Calculated properties

r²SCAN gives Al1 As1 (F-43m) ([100] tensile test at a constant confining pressure of 4 GPa, other stresses relaxed, stress and strain measured from the hydrostatically compressed state) (remark: past the first instability in r2SCAN) a strain enthalpy at 27.5% tensile strain of 483.6 meV atom⁻¹, a strain enthalpy at 30% tensile strain of 569.6 meV atom⁻¹, a strain enthalpy at 32.5% tensile strain of 656.4 meV atom⁻¹ and a strain enthalpy at 35% tensile strain of 741.4 meV atom⁻¹.
r²SCAN predicts that Ga1 Sb1 (F-43m) ((111)[11-2] shear at a constant hydrostatic pressure of 8 GPa, other stress components relaxed, stress and strain relative to the hydrostatic state) has an enthalpy per atom relative to the unsheared state at a shear strain of 1.4% of 0.5 meV atom⁻¹, an enthalpy per atom relative to the unsheared state at a shear strain of 3.5% of 2.8 meV atom⁻¹, an enthalpy per atom relative to the unsheared state at a shear strain of 7% of 10.9 meV atom⁻¹, an enthalpy per atom relative to the unsheared state at a shear strain of 10.5% of 23.3 meV atom⁻¹, an enthalpy per atom relative to the unsheared state at a shear strain of 14% of 39.0 meV atom⁻¹ and an enthalpy per atom relative to the unsheared state at a shear strain of 17.5% of 56.9 meV atom⁻¹.